Computed values

1. W2Rh9Zn (P4/mmm), In substituting for Zn, 1 in 4: SOGGA density of states within about 0.4 eV of the Fermi level 0.763 states/eV per atom
2. tetragonal RuNi$_{8}$ (I4/mmm): PBEsol+DMFT largest lasting moment of a d shell in the paramagnet 0.476 μB, largest instantaneous moment of a d shell 1.593 μB, mass enhancement of the quasiparticles 1.893
3. FeRh$_{2}$Ge, film, in (100) orientation,, ≈8-Å-thick layer with the outermost Fe substituted by Ru, indices in the ordered crystal's lattice basis: DFT-HSE06 density of states within about 0.2 eV of the Fermi level 0.387 states/eV per atom, spin polarisation near the Fermi level 21.80 %, largest spin moment on one atom 3.590 μB
4. monoclinic Pd$_{8}$AgGa$_{2}$ (C2/m): DFT-PBEsol elastic Debye temperature 287.4 K
5. orthorhombic Cs$_{2}$As$_{3}$ (Fmmm): vdW-DF3-opt1 volume 38.0 Å³ per atom
6. rhombohedral Ag$_{2}$Al$_{3}$ (R$\bar{3}$m): DFT-r2SCAN calculated band gap 0.00 eV
7. layered LiRhO$_{2}$, $\mathrm{Mg_{Li}}$, substitution level 1/13: DFT-r2SCAN substitution energy 0.29 eV
8. tetragonal MoAl(100) slab (P4/nmm), 6.4 Å thick film: vdW-DF-cx work function 4.17 eV
9. tetragonal Cd$_{4}$HgTe$_{5}$(100) slab (I$\bar{4}$m2), 4.6 Å thick film: DFT-HSE06 surface energy 0.17 J/m²
10. tetragonal Sc$_{4}$Zn (I4/mmm): DFT-r2SCAN lattice constant a 3.275 Å, lattice constant c 21.08 Å
11. rhombohedral RbTbS$_{2}$ (R$\bar{3}$m): DFT-HSE06 largest spin moment on one atom 5.900 μB
12. tetragonal MgAc$_{2}$O$_{4}$(100) slab (I4/mmm), 7.9 Å thick film: DFT-HSE06 surface energy 0.98 J/m²
13. triclinic MgPb$_{2}$SnSe$_{4}$ (P$\bar{1}$), neutral $\mathrm{V_{Pb}}$, 32-atom simulation cell, with respect to the elemental phases: r2SCAN+rVV10+SOC (remark: doubtful: it includes the strain energy of another functional's geometry) formation energy 1.38 eV
14. manganese aluminium boride MAB phase, $\mathrm{Pd_{Al}}$, substitution level 1/5: DFT-r2SCAN (remark: doubtful) substitution energy -0.30 eV
15. Rb3RhClF5 (Cm): DFT-r2SCAN (remark: doubtful) electron effective mass 4.91 electron masses
16. tetragonal Ti$_{8}$CO$_{4}$ (P$\bar{4}$m2), neutral $\mathrm{V_{Ti}}$ (next to 4 O), 26-atom simulation cell, with respect to the elemental phases: DFT-HSE06 (remark: doubtful: it includes the strain energy of another functional's geometry) formation energy 1.17 eV